Computed values

We ran LAK on r2SCAN geometries on a Ga atom (bonded to 4 O at 1.81 to 1.86 Å) (the lower in coupling of 2 such) in amorphous In-Ga oxide (In:Ga = 1:5) (defect-free, quenched sample 3) (remark: such values missed their lab check; a learned potential made the glass) and found that its quadrupole coupling C_Q of ⁷¹Ga is -16.7 MHz.
When a Ga atom (bonded to 5 O; 3.13 Å from the defect) at an O vacancy holding one H (charge +1; as H on metal; the missing O was bonded to 3 Ga; nearest metals Ga at 1.9 Å, Ga at 2.0 Å, Ga at 2.3 Å, Ga at 3.4 Å and Ga at 3.4 Å) in non-crystalline Ga-Zn oxide of metal composition Ga:Zn = 5:1 is calculated with r²SCAN (remark: such values missed their lab check; a learned potential made the glass; the sign means little, as η is near 1), the quadrupole coupling C_Q of ⁷¹Ga is 6.1 MHz and the field-gradient asymmetry η is 0.97.